First-principles data

WSe<sub>2</sub> (6 layers) in stacking configuration AbA→BcB→CaC→AbA→CaC→AbA, stacking sequence read from the bottom up, capital letters denote anions by r2SCAN+rVV10 (remark: not checked against measurements) → site-averaged electrostatic potential difference φ_5 − φ_4 (layers indexed bottom to top) 46.5 mV, net electron transfer from layer 4 to the overlying layer 5 -1.50 ×10¹² cm⁻², site-averaged electrostatic potential difference φ_6 − φ_5 (layers indexed bottom to top) -53.9 mV, net electron transfer from layer 5 to the overlying layer 6 1.51 ×10¹² cm⁻²